Simulation summary

A surface Mo atom (bonded to 10 Mo, and to Cl of the adsorbate; level with the adsorbate-free surface's top heavy atom; one of 6 alike) beside intact adsorbed MoCl5 on bare Mo(110) slab (adsorbed at an areal density of 0.89/nm²) was studied in r²SCAN on r²SCAN+rVV10 geometries (remark: may be in another magnetic state; at best metastable, as a reacted form is lower), where its Bader charge of Mo (ground state) equals 0.10 e, its Bader charge of Mo (with the core hole, counting its charge) equals -0.31 e and its range of the initial-state Mo 3d5/2 shifts over the like atoms (highest less lowest) equals 0.19 eV.